DFT results

Calculations on In substituting for Hg in potarite (PdHg) [P4/mmm] (1 in 16) with vdW-DF-cx (remark: doubtful: it includes the strain energy of another functional's geometry) yield an energy of substitution of -0.17 eV. With DFT-r2SCAN, we obtain for a neutral Mn vacancy in MnZn [Pm-3m] (32-atom cell, Mn-rich) (remark: doubtful: it includes the strain energy of another functional's geometry) a ΔE_f of 0.35 eV. Calculations on the (100) face of Ga2AlPAs2 [I-4m2, #119] (5.9 Å thick) with DFT-PBEsol yield a conduction band minimum below the vacuum level of 5.04 eV. Calculations on the (11-20) face of SrZn2N2 [P-3m1, #164] (5.4 Å thick) with DFT-r2SCAN yield an average nearest-neighbor distance of 2.132 Å, a vertical distance between the film's topmost and bottommost nuclei of 3.988 Å and a min. internuclear distance of 1.992 Å.